Computed values

[LDA] trigonal HfTa₂C₃ in No. 164, neutral antisite Ta on the Hf sublattice (Ta_Hf), 48-atom cell, μi = μi(pure element) (remark: doubtful: it includes the strain energy of another functional's geometry): E_form = 0.93 eV
[rev-vdW-DF2] monoclinic ordered Cd₀.₇₅Hg₀.₂₅S₀.₂₅Te₀.₅Se₀.₂₅ in No. 8, neutral vacant Se site (Va_Se), 32-atom cell, μi = μi(pure element) (remark: doubtful: it includes the strain energy of another functional's geometry): E_form = 1.57 eV
[LDA] trigonal InAl₅As₆ in No. 156, neutral antisite In on the Al sublattice (In_Al) (site 4 of 5), 48-atom cell, μi = μi(pure element): E_form = 0.64 eV
[PBEsol] In4GaAs4Sb in Cm, neutral As-on-In antisite (site 2 of 4), 30-atom cell, from the pure elements: E_form = 1.64 eV
[r2SCAN] trigonal ordered In₀.₅Ga₀.₅As in No. 156, neutral antisite In on the Ga sublattice (In_Ga), 36-atom cell, μi = μi(pure element) (remark: doubtful: it includes the strain energy of another functional's geometry): E_form = 0.04 eV
[MACE-MPA-0 (machine-learned potential)] NbWSi4 in Cmmm, neutral Nb-on-W antisite, 36-atom cell, from the pure elements: E_form = -0.40 eV
[LDA] rhombohedral ScZnGaO₄ in No. 160, neutral vacant O site (Va_O) (next to 3 Sc and 1 Zn), 28-atom cell, μi = μi(pure element): E_form = 5.83 eV
[MACE-MPA-0+D3(BJ) (machine-learned potential)] H2CdO2 in P-3m1, neutral Cd vacancy, 30-atom cell, from the pure elements: E_form = 4.97 eV